First-principles data

β-Si$_3$N$_4$(10$\bar{1}$0) (4.5 NH$_2$ nm⁻², 4.5 NH nm⁻²) covered with 4.5 nm⁻² of adsorbed HCl (1.32 nm² cell) was studied in r2SCAN+rVV10 (remark: from a provisional projection), where its mean ICOHP of the intact back bonds to N before the modification (surface Si bonded to 1 Cl of the added atoms) equals -8.15 eV and its mean ICOHP of the intact back bonds to N after the modification (surface Si bonded to 1 Cl of the added atoms) equals -8.30 eV. initially unpassivated TiN(100) with sulfur adsorbed to an areal density of 16.8 atoms/nm² (0.71 nm² cell) was studied in r2SCAN+rVV10 (remark: a rebuilt layer, which a real surface needn't reach; from a provisional projection; the slab may be too thin), where its mean ICOHP of the intact back bonds to N before the modification (surface Ti bonded to 2 S of the added atoms) equals -3.11 eV and its mean ICOHP of the intact back bonds to N after the modification (surface Ti bonded to 2 S of the added atoms) equals -2.73 eV.